First-principles data

Compound & Symmetry & Functional & Remark & Energy of mixing from TiCr2Te6 and TiCr2S6 in the C2/m structure [meV/atom] \\
\hline
Cr₂TiTe₅S & Cm, #8 & r2SCAN+rVV10 & doubtful: it includes the strain energy of another functional's geometry & -2.105 \\